1. AbBcA BaCcB structure of bilayer α-In₂Se₃ with octahedral sides in and tetrahedral sides out, with -2% biaxial strain applied, stacking notation starts at the bottom, capitals mark anions: HSE06 on r2SCAN+rVV10 geometries (remark: not checked against measurements; a layer's own planes slip at some shifts, so it may keep its form only by symmetry) V_top − V_bottom (mean electrostatic potential at each layer's atoms) 12.6 mV